First-principles data

Gd8V7O24 [P-1] was studied in r²SCAN, where its B0 equals 166 GPa.
Mn3In3TiSbO12 [R3] was studied in r²SCAN+U, where its B0 equals 157 GPa.
Within r²SCAN, BIT [Cc] is found to have a B0 of 83 GPa.
Within r²SCAN+rVV10, CdZnPBr [Pna21] is found to have a B0 of 40 GPa.
ScH2I [P2_1/c] was studied in r²SCAN, where its B0 equals 17 GPa.
Within r²SCAN, TiVB2C [R3m] is found to have a B0 of 280 GPa.
Within r²SCAN, IrBe [P-6m2] is found to have a B0 of 253 GPa.
HfTaMn4 [P-6m2] was studied in r²SCAN, where its B0 equals 105 GPa.
Within r²SCAN+rVV10, GeSi2C3 [Cmc21] is found to have a B0 of 218 GPa.
Na3SF [Pm-3m] was studied in r²SCAN, where its B0 equals 41 GPa.
Sr2Cu(AsO4)2 [C2/m] was studied in GGA-PBEsol, where its B0 equals 60 GPa.
Within r²SCAN, Lu5Cu4Zr10N20 [C2/m] is found to have a B0 of 177 GPa.
Within r²SCAN, MgNi2VW2O12 [P2/c] is found to have a B0 of 159 GPa.
Within r²SCAN+rVV10, KHgB2CN [Cm] is found to have a B0 of 46 GPa.
Ti3VO6 [Pc] was studied in r²SCAN, where its B0 equals 219 GPa.
Sc3Rh2Au2 [I4/mmm] was studied in r²SCAN, where its B0 equals 141 GPa.
Within r²SCAN+rVV10, CsCa2PdSbO6 [C2/c] is found to have a B0 of 82 GPa.
Within r²SCAN, Co3Si7 [Im-3m] is found to have a B0 of 186 GPa.
Sc3Ru4Bi [Im-3m] was studied in r²SCAN+rVV10, where its B0 equals 172 GPa.
Ca3Ag4ZnAs4S12 [R3] was studied in r²SCAN, where its B0 equals 25 GPa.
Sc4GeSe2 [Cmcm] was studied in r²SCAN, where its B0 equals 83 GPa.
CuZn2CoS4 [I-42m] was studied in r²SCAN, where its B0 equals 79 GPa.
Within r²SCAN, Ba2Al9 [R-3c] is found to have a B0 of 50 GPa.
Within r²SCAN, FeTiTe [F-43m] is found to have a B0 of 157 GPa.